First-principles data

At the HSE06-D3//r2SCAN+rVV10 level, pyridine adsorbed on amorphous SiO2 with 4.1 F per nm² (coverage 0.69 per nm², intact) (remark: not checked against measurements; one small patch, and a learned potential made the glass; the surface is metastable, as it has a lower form) shows an E<sub>ads</sub> (negative for stable adsorption) of -0.67 eV.

According to rev-vdW-DF2, Si(nPr)Cl3 adsorbed on Ru(0001), with a quarter layer of O in hcp hollows (2×2) (coverage 0.99 per nm², intact) (remark: not checked against measurements; at best metastable, as a reacted form is lower in r2SCAN+rVV10) has an E<sub>ads</sub> (negative for stable adsorption) of -0.92 eV.

According to HSE06, titanium atom replacing tungsten next to a missing selenium atom in a free-standing 2H-WSe<sub>2</sub> monolayer (remark: not checked against measurements) has a binding energy E<sub>b</sub> for neutral pair from neutral constituents (energy cost of separating the pair) of 0.13 eV.

According to rev-vdW-DF2, NH3 adsorbed on Mo(110) has an adsorption-induced change in zero-point energy of 0.09 eV, a net atoms-in-molecules (AIM) charge of the adsorbate of 0.06 e, an adsorbate-induced work function change, one adsorbate per 1.12 nm² of -0.71 eV and a highest adsorbate normal-mode frequency (harmonic approximation) of 3430 cm^-1.

According to non-spin-polarized r2SCAN+rVV10//rev-vdW-DF2 in VASP, the reaction CHCHCC* → CCHCC* + H* on PtSi(011) (remark: the same calculation in rev-vdW-DF2 missed its lab check; these minima needn't be the lowest) has a forward activation energy from the local minimum immediately preceding the transition state of 1.685 eV and a reverse activation barrier from the local minimum immediately after the transition state of 1.231 eV.

According to optB88-vdW//rev-vdW-DF2, the reaction C2H4* → CH2CH* + H* on Ni(111) (remark: not checked against measurements) has a reaction energy with each species adsorbed separately of 0.08 eV.

According to r2SCAN+rVV10 + transition-state theory with a kT/h prefactor, an O vacancy near the interface of SiO<sub>2</sub> on the (0001) and (000-1) faces of 4H-SiC (0.4 Å into the amorphous SiO2 from interface 2, the C face, (000-1), of 4H-SiC against SiO2, total charge 0, reaction: Si-C + H2O → Si-OH + H-C) (remark: one path at one site in one model; not checked against measurements) has a lg(k<sub>f</sub>/s⁻¹), ZPE-corrected, at 125 °C of 10.2, a lg(k<sub>f</sub>/s⁻¹), ZPE-corrected, at 400 °C of 11.6, a log10(k<sub>reverse</sub> [s⁻¹]) at 125 °C, incl. ZPE of -26.7 and a log10(k<sub>reverse</sub> [s⁻¹]) at 400 °C, incl. ZPE of -10.3.

At the r2SCAN+rVV10 level, the antipolar Pbca phase of HfO<sub>2</sub> with 37.5% Ce substitution on the cation sublattice (stress-free, one quasi-random Hf20Ce12O64 cell) shows an average volume per cation of 36.03 Å3.

At the HSE06 level, substitutional N at the O site in a-InGaZnO with In:Ga:Zn = 1:2:1 (at an O site originally bonded to Ga at 1.85 Å, Zn at 1.94 Å, In at 2.27 Å) (remark: a learned potential made the glass; not checked against measurements, and a related check on crystals missed; one site in one model) shows a ΔE<sub>rxn</sub> of O vacancy filling (½N<sub>2</sub> reference, charge 0 → -1, E<sub>F</sub> = E<sub>C</sub>, negative when favored) of 0.41 eV and a ΔE<sub>rxn</sub> of O vacancy filling (½N<sub>2</sub> reference, charge +2 → -1, E<sub>F</sub> = E<sub>C</sub>, negative when favored) of -0.75 eV.

At the harmonic transition-state theory on RPBE//rev-vdW-DF2 level, the reaction Al(EtCp)(CH3)2* → Al(CH3)2* + (EtCp)* on Al/Ir-terminated IrAl(110) shows a log10 k<sub>f</sub>(200 °C) in s⁻¹ of 8.8, a log10 k<sub>f</sub>(300 °C) in s⁻¹ of 9.7, a log10 k<sub>f</sub>(400 °C) in s⁻¹ of 10.3, a common logarithm of the rate constant of the back reaction in s⁻¹ per site, at 300 °C and unit coverages of 6.4 and a log10 of the probability of reaction per surface impingement from the gas at 300 °C of -3.4.

According to transition-state theory on PBE0-D3(BJ), the gas-phase reaction ZnCl(NMe2) → ZnHCl + MeN=CH2 (remark: not checked against measurements) has a lg(k∞/s⁻¹) at T = 200 °C of -6.6, a lg(k∞/s⁻¹) at T = 300 °C of -3.0 and a lg(k∞/s⁻¹) at T = 400 °C of -0.5.

At the scalar-relativistic MP2 level, the isolated neutral Be–Ru diatomic system (lowest electronic state found, relative to the separate atoms) (remark: not checked against measurements) shows an interatomic potential energy U(r) at r = 0.125 Å of 8157.3 eV, an interatomic potential energy U(r) at r = 0.15 Å of 5898.4 eV, an interatomic potential energy U(r) at r = 0.2 Å of 3460.0 eV, an interatomic potential energy U(r) at r = 0.25 Å of 2244.1 eV, an interatomic potential energy U(r) at r = 0.3 Å of 1509.5 eV and an interatomic potential energy U(r) at r = 0.35 Å of 1033.7 eV.

At the ωB97X-D3(BJ) level, gaseous IrCp(CO)2⁺ (doublet, cation of: dicarbonyl(cyclopentadienyl)iridium) shows a smallest iridium–carbon internuclear separation (central atom to ligand) of 1.932 Å, a maximum centre-to-ligand Ir–C distance of 2.251 Å, a bond angle ∠(C–Ir–C) of 94 deg, a narrowest C-Ir-Cp angle of 130 deg and a maximum C–Ir–Cp angle of 131 deg.

At the LDA level, Sc-doped wurtzite AlN with Sc on 27.1% of cation sites (stress-free, one quasi-random Al35Sc13N48 cell, single domain) shows a piezoelectric constant e<sub>33</sub> of 2.50 C/m2, a piezoelectric constant e<sub>31</sub> of -0.78 C/m2, a piezoelectric constant e<sub>15</sub> of -0.29 C/m2 and an e<sub>31</sub>,f of -2.33 C/m2.

At the r2SCAN level, an O atom (neighbours Zn at 1.97 Å (which has 4 O), Zn at 1.98 Å (4 O), In at 2.15 Å (5 O), In at 2.22 Å (6 O); 2.53 Å from the defect) at an O vacancy (charge +1; the missing O was bonded to 2 In and 1 Zn; nearest metals In at 2.0 Å, In at 2.0 Å, Zn at 2.2 Å, Zn at 3.1 Å and Ga at 3.1 Å) in InGaZnO<sub>4</sub> in a low-density amorphous state at 5.24 g/cm³ (remark: a learned potential made the glass; this form is never the stable one in HSE06) shows a s-projected atomic spin population (PAW sphere) of 0.007 electrons and a p-electron spin moment of the atom within its PAW sphere of 0.056 electrons.

At the DD-RSH-CAM level, interstitial Ru in wurtzite AlN (space group P63mc) shows a minimum Ru–N interatomic distance in charge state +3 of 2.00 Å, a minimum Ru–N interatomic distance in charge state +2 of 2.13 Å, a minimum Ru–N interatomic distance in charge state +1 of 2.22 Å, a minimum Ru–N interatomic distance in charge state 0 of 2.19 Å, a minimum Ru–N interatomic distance in charge state -1 of 1.95 Å and a minimum Ru–N interatomic distance in charge state -2 of 2.03 Å.